Computed values

[r2SCAN+rVV10] a shorted capacitor of wurtzite AlN (0001) between Al(111) electrodes, 8 cation planes thick, fcc Al strained to fit the film, abrupt single-domain model, polarized from bottom to top, with one N vacancy in the layer of cation plane 6 from the bottom, one per 58 Å², neutral cell (remark: not checked against measurements; an electrode reconstructed): distance between the vacant site and its nearest Al neighbour in the relaxed structure = 1.93 Å